compound, space group, case, theory, remark, formation energy E_f [eV]
CaPt3Si, I4mm, "neutral O interstitial, 25-atom cell, from the pure elements", DFT-PBEsol, -, -1.07
cubic ScNbRuRh, "F-43m, #216", "Nb_Rh⁰, 32-atom cell, from the pure elements", hybrid DFT (HSE06), doubtful: it includes the strain energy of another functional's geometry, 0.60
tetragonal Zr2MnZn, "P4/mmm, #123", "V_Mn⁰, 32-atom cell, from the pure elements", DFT (r2SCAN), -, 0.63
monoclinic SrZnB2O5, "C2, #5", "V_O⁰ (site 3 of 3), 27-atom cell, from the pure elements", DFT (LDA), doubtful: it includes the strain energy of another functional's geometry, 5.69
EuRhAl4Si2, P4/mmm, "neutral Rh-on-Si antisite, 32-atom cell, from the pure elements", MACE-MPA-0 (machine-learned potential), -, -1.11
orthorhombic Au3Zn13, "Amm2, #38", "Au_Zn⁰ (site 4 of 7), 32-atom cell, Au-rich", hybrid DFT (HSE06), doubtful: it includes the strain energy of another functional's geometry, -0.65
AgNCO, R3m, "neutral H interstitial, 32-atom cell, from the pure elements", DFT (r2SCAN), doubtful: the cell's symmetry or starting geometry may have kept it from a lower structure, 1.89
LaNbO4, P2/c, "neutral La vacancy, 24-atom cell, from the pure elements", PET-OMat-S (machine-learned potential), -, 13.58
orthorhombic Pt2CuAl, "Pmmm, #47", "V_Pt⁰, 32-atom cell, from the pure elements", r2SCAN+SOC, doubtful: it includes the strain energy of another functional's geometry, 1.97
orthorhombic Ba3Mg4Au4, "Immm, #71", "B_i⁰, 33-atom cell, from the pure elements", DFT-PBEsol, -, 2.01
trigonal MgCd3Se2Te2, "P3m1, #156", "Te_i⁰, 48-atom cell, from the pure elements", DFT-PBEsol, -, 1.30
triclinic Zr3TiN4, "P-1, #2", "V_Zr⁰ (site 2 of 2), 32-atom cell, from the pure elements", BEEF-vdW, doubtful: it includes the strain energy of another functional's geometry, 2.27
rhombohedral KBa2TlI6, "R3, #146", "V_I⁰ (site 1 of 2), 30-atom cell, from the pure elements", hybrid DFT (HSE06), -, 3.57
tetragonal SrInBi2, "P4/mmm, #123", "Sr_In⁰, 32-atom cell, from the pure elements", DFT-PBEsol, doubtful, -1.03
triclinic TeI4, "P-1, #2", "V_I⁰ (site 3 of 4), 30-atom cell, I-rich", optB88-vdW, doubtful: it includes the strain energy of another functional's geometry, 1.76
HfTaSe, P4/nmm, "neutral Se interstitial, 24-atom cell, from the pure elements", TM, doubtful: it includes the strain energy of another functional's geometry, 2.44